DFT results

[r2SCAN] triclinic Ba1 Cu1 O4 (P-1, triclinic): mean net atomic charge of Ba from Bader analysis = 1.63 e, mean net atomic charge of Cu from Bader analysis = 1.25 e, mean net atomic charge of O from Bader analysis = -0.72 e
[r2SCAN] TiNb3C4 (Cmmm): mean net atomic charge of Ti from Bader analysis = 1.77 e, mean net atomic charge of Nb from Bader analysis = 1.86 e, mean net atomic charge of C from Bader analysis = -1.84 e
[r2SCAN] monoclinic Bi2 O16 Te2 W3 (C2/c, monoclinic): mean net atomic charge of Bi from Bader analysis = 2.12 e, mean net atomic charge of W from Bader analysis = 3.12 e, mean net atomic charge of Te from Bader analysis = 2.44 e, mean net atomic charge of O from Bader analysis = -1.15 e
[r2SCAN] tetragonal Al5 Pd4 Rh1 (P4/mmm, tetragonal): mean net atomic charge of Rh from Bader analysis = -2.17 e, mean net atomic charge of Pd from Bader analysis = -1.80 e, mean net atomic charge of Al from Bader analysis = 1.87 e